MACE-MPA-0 (machine-learned potential) run on CoFeMn2 [C2/m], 2 + 2 superlattice finished: mean atomic volume = 10.6 A^3/atom
HSE06 run on Al10WMo [P321], 2 + 2 superlattice finished: mean atomic volume = 15.2 A^3/atom
MEAM (force field) run on MnFe3 [P4/mmm] finished: mean atomic volume = 11.8 A^3/atom
PBEsol run on RhIrW2 [Pmma], 2 + 2 superlattice finished: mean atomic volume = 14.6 A^3/atom
SevenNet-0 (machine-learned potential) run on Mo2MnMgO8 [P2], 1 + 1 superlattice finished: mean atomic volume = 11.7 A^3/atom
PET-OMat-S (machine-learned potential) run on NiAuO2 [R-3m] finished: mean atomic volume = 12.0 A^3/atom
MACE-MPA-0 (machine-learned potential) run on Ir7Ni4Co [Cmmm] finished: mean atomic volume = 13.2 A^3/atom
PBEsol run on Sr2Fe2Bi2N [C2/m] (remark: not the ground state) finished: mean atomic volume = 21.8 A^3/atom